HSE06 hybrid DFT run on β-Ga2O3 [C2/m], C on O's site next to interstitial H, on the O site with 3 Ga neighbours at a mean 1.91 Å, net spin 0 μB at charge +1 and 1 μB at charge 0, in a metastable form at charge +1 (remark: a lower electronic state was found; one charge is never the lowest (negative U); one vibration describes it poorly; such values missed their lab check) finished: Huang Rhys factor (charge +1, from the geometry of charge 0) = 31, effective phonon energy (charge +1, along the +1/0 configuration coordinate) = 82 meV, effective phonon energy (charge 0, along the +1/0 configuration coordinate) = 62 meV
HSE06 hybrid DFT run on InGaZnO4 [P2/m], nearest-neighbor F_i–F_i pair, ordered cations, spin moment of 0 μB in the 0 charge state and 1 μB in the -1 charge state, with the 0 state in a metastable geometry (remark: a lower electronic state was found; it has rearranged away from the named sites; one charge is never the lowest (negative U); one vibration describes it poorly; such values missed their lab check) finished: Huang Rhys factor (charge 0, from the geometry of charge -1) = 71, effective phonon energy (charge 0, along the 0/-1 configuration coordinate) = 29 meV, effective phonon energy (charge -1, along the 0/-1 configuration coordinate) = 49 meV
r2SCAN meta-GGA run on monoclinic ZrO2, point defect Tc_Zr, total magnetization (μB): 2 for q = -3, 1 for q = -4, metastable minimum for q = -3 (remark: one charge is never the lowest (negative U); one vibration describes it poorly; such values missed their lab check) finished: Huang Rhys factor (charge -3, from the geometry of charge -4) = 47, effective phonon energy (charge -3, along the -3/-4 configuration coordinate) = 25 meV, effective phonon energy (charge -4, along the -3/-4 configuration coordinate) = 29 meV
DD-r2SCAN run on wurtzite AlN [P63mc], Ca on Al's site next to interstitial H, net spin 0 μB at charge 0 and 1 μB at charge -1, in a metastable form at charge -1 (remark: one charge is never the lowest (negative U); one vibration describes it poorly; from an extrapolated curve; such values missed their lab check) finished: Huang Rhys factor (charge -1, from the geometry of charge 0) = 20
HSE06 hybrid DFT run on α-Al2O3 [R-3c], point defect W_Al, total magnetic moment 0 μB for q = -3 and 1 μB for q = -4 (remark: one charge is never the lowest (negative U); an unsure charge correction; one vibration describes it poorly; a lower state was found; from an extrapolated curve; such values missed their lab check) finished: Huang Rhys factor (charge -4, from the geometry of charge -3) = 66
DD-r2SCAN run on monoclinic HfO2, nearest-neighbor Si_Hf–Si_Hf pair, total magnetization (μB): 0 for q = -2, 1 for q = -3, metastable minimum for q = -2 (remark: a lower electronic state was found; one charge is never the lowest (negative U); the pair isn't bound at some charges; one vibration describes it poorly; such values missed their lab check) finished: Huang Rhys factor (charge -2, from the geometry of charge -3) = 52, effective phonon energy (charge -2, along the -2/-3 configuration coordinate) = 43 meV, effective phonon energy (charge -3, along the -2/-3 configuration coordinate) = 32 meV
DD-r2SCAN run on ordered Hf0.5Zr0.5O2 [Pc], point defect Zn_Hf, total magnetic moment 0 μB for q = 0 and 1 μB for q = -1 (remark: a lower electronic state was found; one charge is never the lowest (negative U); one vibration describes it poorly; such values missed their lab check) finished: Huang Rhys factor (charge 0, from the geometry of charge -1) = 40, effective phonon energy (charge 0, along the 0/-1 configuration coordinate) = 71 meV, Huang Rhys factor (charge -1, from the geometry of charge 0) = 120, effective phonon energy (charge -1, along the 0/-1 configuration coordinate) = 33 meV
DD-r2SCAN run on diamond cubic Si, nearest-neighbor Ge_Si–Si_i pair, total magnetization (μB): 1 for q = +1, 0 for q = 0, metastable minimum for q = +1 (remark: it has rearranged away from the named sites; one charge is never the lowest (negative U); one vibration describes it poorly; such values missed their lab check) finished: Huang Rhys factor (charge +1, from the geometry of charge 0) = 25, effective phonon energy (charge +1, along the +1/0 configuration coordinate) = 11 meV, Huang Rhys factor (charge 0, from the geometry of charge +1) = 23, effective phonon energy (charge 0, along the +1/0 configuration coordinate) = 14 meV, emission width at 0 K (electron capture at charge +1) = 0.12 eV